rhombohedral La2Al2Se [R-3m] by PET-MAD-S 1.6 (machine-learned potential) => energy of formation -1.24 eV/atom
Rb4GaBr5 [I4] by DFT-PBEsol => computed smallest direct gap 3.461 eV
tetragonal MgZn2O3 [I4/mmm], (001)-plane biaxial strain: -1.6% by PET-MAD-S 1.6 (machine-learned potential) => energy relative to the unstrained cell 4.573 meV/atom, mean in-plane stress, positive in tension -4.974 GPa
monoclinic MgSnO3 [P21/m], -1.6% uniaxial strain parallel to [010] by DFT-r2SCAN => volume 13.0 Å³/atom